Calculated properties

## InBi (space group F-43m)
DFT-PBEsol results
remark: doubtful
DOS within ~0.2 eV of EF: 0.101 states/eV per atom